First-principles data

When the reaction Mo(N(CH3)2)(NH3)* → Mo(N(CH3)2)* + NH3* on Mo/N-terminated β-Mo2N(001) is calculated with RPBE//rev-vdW-DF2, the reaction barrier measured from the adsorbed reactant is 0.84 eV.
We ran RPBE//r2SCAN+rVV10 on the etch step (*CH2)(*O)2SiF + H(g) → (*O)2SiF• + *CH3 (H• breaking the Si-C back bond, from the C side; CH2 in place of one of the site's O neighbours) on α-cristobalite SiO<sub>2</sub>(101) with 4.9 ≡Si-OH per nm² (one OH per surface Si bearing it) (1.63 nm² surface cell) (remark: not checked against measurements) and found that its initial-state adsorption energy E<sub>ads</sub> (negative values indicate binding) is 0.09 eV.
When surface decomposition of AlClI<sub>2</sub>* to AlClI* + I* on the Al termination of Al<sub>3</sub>Ta(110) is calculated with optB88-vdW//rev-vdW-DF2 (remark: this method puts whole depositions too far uphill), the Δ<sub>r</sub>E for separately adsorbed species is 0.32 eV.
When the aqueous equilibrium C10H18N2O8²⁺ ⇌ C10H17N2O8⁺ + H⁺ (ligand, in any protonation state: ethylenediaminetetraacetate) is calculated with LC-ωPBE-D3(BJ)/SMD//B3LYP-D4 with no outer waters and a literature proton hydration energy (remark: the same calculation in ωB97M-V/SMD missed its lab check; the method's mean absolute error on like measurements is 3.8 log units), the ionisation constant pKa at 25 °C is -2.4.
We ran DFT (r2SCAN) on an O atom (bonded to 1 In, 1 Ga and 1 Zn; 2.87 Å from the defect) at an O vacancy (charge 0; the missing O was bonded to 2 In, 1 Ga and 1 Zn; nearest metals Ga at 1.6 Å, Zn at 1.7 Å, In at 2.5 Å, In at 3.2 Å and Ga at 3.8 Å) in amorphous InGaZnO4 of low density (5.24 g/cm³) (remark: such values missed their lab check; a learned potential made the glass) and found that its ¹⁷O QCC (C_Q) is 5.19 MHz and its EFG tensor asymmetry is 0.41.
We ran DFT (r2SCAN) on an O atom (bonded to 2 In, 1 Ga and 1 Zn; 3.96 Å from the defect) at interstitial H (charge -1; as H on metal; nearest metals Zn at 1.7 Å, Zn at 1.8 Å, In at 2.1 Å, In at 3.1 Å and In at 3.3 Å) in amorphous InGaZnO_x (In/Ga/Zn molar ratio 2/1/1) (remark: such values missed their lab check; a learned potential made the glass; usually not the lowest form at this charge) and found that its ¹⁷O QCC (C_Q) is 3.85 MHz and its EFG tensor asymmetry is 0.89.
When a free-standing 0.38 nm thick (100) film of Rh in Fm-3m (2 atomic layers) is calculated with DFT (r2SCAN) (remark: this method missed its lab check on elements' work functions; magnetic here, unlike the bulk, perhaps spuriously), the Φ is 4.93 eV.
When an In atom (bonded to 5 O; 3.67 Å from the defect) at an O vacancy holding two H (charge 0; as two H on metals; the missing O was bonded to 2 Ga and 1 Zn; nearest metals Ga at 1.7 Å, Zn at 2.0 Å, Ga at 2.0 Å, Ga at 3.1 Å and In at 3.4 Å) in amorphous InGaZnO_x (In/Ga/Zn molar ratio 1/3/2) is calculated with LAK on r2SCAN geometries (remark: such values missed their lab check, which had only other elements; a learned potential made the glass), the ¹¹⁵In NMR quadrupolar coupling parameter C_Q is 226 MHz.